First-principles data

- SrScCuTe3 (Cmcm): r2SCAN meta-GGA transverse speed of sound in a polycrystal 1.829 km/s, elastic Debye temperature 200.3 K
- monoclinic Se1 Te5 Zn6 (Cm, no. 8): DFT (PBEsol) transverse speed of sound in a polycrystal 2.068 km/s, elastic Debye temperature 229.3 K
- tetragonal In2 Lu1 Y3 Zn2 (P-4m2, no. 115): PET-OMat-S (machine-learned potential) transverse speed of sound in a polycrystal 2.051 km/s, elastic Debye temperature 234.8 K
- monoclinic B2 O4 S1 Se1 Y2 (Cm, no. 8): DFT (PBEsol) transverse speed of sound in a polycrystal 2.358 km/s, elastic Debye temperature 298.1 K